DFT results

Ga2AlN2P (space group No. 44), (100) surface, d_slab = 10.2 Å by PBEsol+D3(BJ) → EA 3.79 eV
CoPTe (space group No. 31), (100) surface, d_slab = 7.2 Å by HSE (remark: doubtful) → calculated direct gap E_g,dir 0.533 eV
ordered NaIn0.5Ga0.5Se2 (space group No. 82), (100) surface, d_slab = 16.8 Å by r²SCAN → specific surface energy 0.46 J/m^2
rhombohedral Sb, substitutional Cu atom, 1 in every 32 substituted by MACE-MPA-0 (machine-learned potential) → substitution energy 1.01 eV
ordered Fe3Sn0.5Si0.5 (space group No. 123) by GGA-PBEsol → near-Fermi-level density of states (DOS, window half-width ≈ 0.4 eV) 0.887 states/eV per atom, spin polarization P close to the Fermi level -15.14 %, maximum spin magnetic moment on a single atom 2.656 μ_B
BaNiSb (space group No. 198) by GGA-PBEsol → near-Fermi-level density of states (DOS, window half-width ≈ 0.4 eV) 0.623 states/eV per atom
MgPd7Sb2As2 (space group No. 12), neutral vacant Pd site (12-fold site), simulation box of 48 atoms by HSE → near-Fermi-level density of states (DOS, window half-width ≈ 0.4 eV) 0.373 states/eV per atom
Fe3In (space group No. 194), (10-10) surface, d_slab = 9.3 Å by MACE-MPA-0 (machine-learned potential) → specific surface energy 1.14 J/m^2
Rh3Cu5 (space group No. 166), neutral N interstitial defect, 32-atom host supercell, Rh-rich regime by HSE (remark: doubtful: it includes the strain energy of another functional's geometry) → defect formation enthalpy ΔH_f 0.55 eV
Mg5LaAg4 (space group No. 123) by GGA-PBEsol → near-Fermi-level density of states (DOS, window half-width ≈ 0.4 eV) 0.445 states/eV per atom
InGaNAs (space group No. 26), (110) surface, d_slab = 6.6 Å by HSE → calculated band gap 1.61 eV
CdSbO2Cl (space group No. 11), (010) surface, d_slab = 8.0 Å by HSE → IP 6.59 eV
PtPd8As2 (space group C2/m), (110) surface, 11.5 Å film by r²SCAN → specific surface energy 1.39 J/m^2
BiSb3SeTe5 (space group No. 6) by rev-vdW-DF2 → reflectivity at 589 nm 74.82 %, refractive index at 589 nm 3.895, extinction coefficient at 589 nm 6.157, refractive index at 193 nm 1.634, extinction coefficient at 193 nm 1.306
Co2AlSi2 (space group No. 164) by HSE → near-Fermi-level density of states (DOS, window half-width ≈ 0.2 eV) 0.220 states/eV per atom
Ta2NbAsP2 (space group No. 38), (010) surface, d_slab = 10.0 Å by MACE-MPA-0 (machine-learned potential) → specific surface energy 2.16 J/m^2